DFT results

Zr2Ni on 3C-SiC(001)
functional: r2SCAN
interface energy: 1.08 J/m²

Pca21 ZrO2(100) on Fd-3m Gd2Ti2O7(100)
functional: r2SCAN+rVV10
work of separation: 1.95 J/m²
shortest distance across: 1.98 Å

P-31c Ti6O(0001)/P6_3/mmc MoS2(0001) stack
functional: r2SCAN+rVV10
shortest distance across: 2.32 Å
interface dipole: -0.47 eV

2D heterostructure Sb2Te3/phosphorene
functional: HSE06 with r2SCAN's spin-orbit shift
theoretical lower sheet's gap: 1.554 eV
theoretical upper sheet's gap: 0.718 eV